Calculated properties

| compound | symmetry | case | method | remark | result |
|---|---|---|---|---|---|
| IrSi | Pnma | Li migration by the vacancy mechanism, on Si's site, paired with a vacancy of Si, axes b < a < c | RPBE on r2SCAN geometries | not checked against measurements; activation energies built on it missed their lab check | E$_{m}$ along [010] 0.78 eV; upper bound on the 3D migration barrier 1.54 eV; maximum saddle-point energy of the dopant-moving jumps, with the lowest dopant–vacancy pair as zero 0.15 eV |
| FeAl | Pm-3m | cleavage on the (211) plane, cut between atomic planes 1.16 Å apart, with Fe and Al outermost on both sides | RPBE on rescaled r2SCAN geometries | not checked against measurements | unrelaxed cleavage energy (total for both faces) 5.14 J/m²; critical stress σ$_{c}$ for rigid cleavage, estimated at the r²SCAN peak-stress opening 32.0 GPa |